First-principles data

Ti₂PbO₅ [Pmmn, no. 59] / r2SCAN meta-GGA / electron Frohlich coupling 4.45 / electron polaron binding 226 meV / hole Frohlich coupling 3.97 / hole polaron binding 205 meV / hole polaron mass 4.2 m_e / mean longitudinal polar phonon 48 meV
NbCu₃SeS₃ [R3m, no. 160] / r2SCAN meta-GGA / electron Frohlich coupling 0.137 / electron polaron binding 6.4 meV / electron polaron mass 1.2 m_e / hole Frohlich coupling 0.115 / hole polaron binding 5.4 meV / hole polaron mass 0.89 m_e
ordered Sb₂Se₁.₅S₁.₅ [P2₁/m, no. 11] / r2SCAN+rVV10 and r2SCAN / electron Frohlich coupling 1.46 / electron polaron binding 31 meV / hole Frohlich coupling 1.60 / hole polaron binding 36 meV / hole polaron mass 1.3 m_e / mean longitudinal polar phonon 22 meV
Pb2Sb2O7 [Ima2] / r2SCAN meta-GGA / electron Frohlich coupling 2.47 / electron polaron binding 126 meV / electron polaron mass 1.3 m_e / mean longitudinal polar phonon 49 meV
Zn₂NI [Pnma, no. 62] / r2SCAN meta-GGA / electron Frohlich coupling 1.55 / electron polaron binding 29 meV / electron polaron mass 0.26 m_e / mean longitudinal polar phonon 19 meV
stibnite diantimony trisulfide / r2SCAN+rVV10 and r2SCAN / electron Frohlich coupling 1.45 / electron polaron binding 36 meV / electron polaron mass 0.70 m_e / hole Frohlich coupling 1.41 / hole polaron binding 36 meV / hole polaron mass 0.85 m_e
α-quartz BeF2 [P3121] / r2SCAN meta-GGA / electron Frohlich coupling 2.44 / electron polaron binding 270 meV / electron polaron mass 1.1 m_e / mean longitudinal polar phonon 107 meV
AlCuTeS [I2₁2₁2₁, no. 24] / r2SCAN meta-GGA / electron Frohlich coupling 0.261 / electron polaron binding 11 meV / electron polaron mass 0.26 m_e / hole Frohlich coupling 0.391 / hole polaron binding 17 meV / hole polaron mass 0.55 m_e
HfSnB₂O₆ [R3̄, no. 148] / r2SCAN meta-GGA / electron Frohlich coupling 4.36 / electron polaron binding 230 meV / hole Frohlich coupling 4.97 / hole polaron binding 265 meV / hole polaron mass 6.0 m_e / mean longitudinal polar phonon 49 meV
Ir₅Ta₄Sb₅ [I4̄, no. 82] / r2SCAN meta-GGA / electron Frohlich coupling 0.302 / electron polaron binding 8.3 meV / electron polaron mass 0.63 m_e / hole Frohlich coupling 0.352 / hole polaron binding 9.7 meV / hole polaron mass 0.80 m_e
SrSe₂F₁₀ [C2/c, no. 15] / r2SCAN+rVV10 and r2SCAN / electron Frohlich coupling 7.18 / hole Frohlich coupling 10.1 / mean longitudinal polar phonon 48 meV
CuTbS₂ [P2₁/c, no. 14] / r2SCAN meta-GGA / electron Frohlich coupling 0.865 / electron polaron binding 28 meV / electron polaron mass 0.49 m_e / hole Frohlich coupling 1.05 / hole polaron binding 34 meV / hole polaron mass 0.70 m_e
bismuth disulfide [C2/m, no. 12] / r2SCAN+rVV10 and r2SCAN / electron Frohlich coupling 1.29 / electron polaron binding 35 meV / mean longitudinal polar phonon 26 meV
scheelite-type silver(I) perrhenate / r2SCAN meta-GGA / electron Frohlich coupling 2.90 / electron polaron binding 86 meV / electron polaron mass 2.1 m_e / hole Frohlich coupling 4.81 / hole polaron binding 150 meV / mean longitudinal polar phonon 28 meV
CsTmZnSe3 [Cmcm] / r2SCAN+rVV10 and r2SCAN / electron Frohlich coupling 2.07 / electron polaron binding 45 meV / electron polaron mass 0.89 m_e / hole Frohlich coupling 2.22 / hole polaron binding 48 meV / hole polaron mass 1.1 m_e
MoWZn₂N₄ [P6̄m2, no. 187] / r2SCAN meta-GGA / electron Frohlich coupling 0.723 / electron polaron binding 22 meV / electron polaron mass 0.58 m_e / hole Frohlich coupling 0.868 / hole polaron binding 27 meV / hole polaron mass 0.86 m_e
ordered ZnSe₀.₈₇₅S₀.₁₂₅ [F4̄3m, no. 216] / r2SCAN meta-GGA / electron Frohlich coupling 0.399 / electron polaron binding 13 meV / electron polaron mass 0.15 m_e / hole Frohlich coupling 0.875 / hole polaron binding 28 meV / hole polaron mass 0.83 m_e
LuRbO₂ [R3̄m, no. 166] / r2SCAN meta-GGA / electron Frohlich coupling 2.49 / electron polaron binding 150 meV / electron polaron mass 0.95 m_e / hole Frohlich coupling 4.23 / hole polaron binding 259 meV / hole polaron mass 7.1 m_e
2H-carborundum / r2SCAN meta-GGA / electron Frohlich coupling 0.330 / electron polaron binding 40 meV / electron polaron mass 0.38 m_e / hole Frohlich coupling 0.562 / hole polaron binding 68 meV / hole polaron mass 1.3 m_e
rubidium chlorate [R3m, no. 160] / r2SCAN meta-GGA / electron Frohlich coupling 6.54 / hole Frohlich coupling 10.7 / mean longitudinal polar phonon 26 meV
AlInCa₂S₅ [Cmc2₁, no. 36] / r2SCAN meta-GGA / electron Frohlich coupling 2.28 / electron polaron binding 80 meV / electron polaron mass 1.3 m_e / hole Frohlich coupling 3.33 / hole polaron binding 120 meV / mean longitudinal polar phonon 34 meV
Na₂MoO₆Se [P2₁3, no. 198] / r2SCAN meta-GGA / electron Frohlich coupling 11.2 / hole Frohlich coupling 17.4 / mean longitudinal polar phonon 50 meV
beta-K2SO4-type dibarium silicate / r2SCAN meta-GGA / electron Frohlich coupling 3.67 / electron polaron binding 171 meV / electron polaron mass 1.7 m_e / hole Frohlich coupling 9.65 / mean longitudinal polar phonon 44 meV
NaAsS₂ [P2₁/c, no. 14] / r2SCAN meta-GGA / electron Frohlich coupling 1.30 / electron polaron binding 43 meV / electron polaron mass 0.85 m_e / mean longitudinal polar phonon 32 meV